First-principles data

Task: estimate the HSE06 result for Cu$_2$SiO$_3$ (Cmc2$_1$, #36).
Answer: calculated electronic band gap 2.9 eV

Q: What does HSEsol give for NaSrCdBi (F-43m, #216) (remark: doubtful: the gap is so narrow that the bands may be crossed or inverted)?
A: The calculated electronic band gap is 0.1 eV.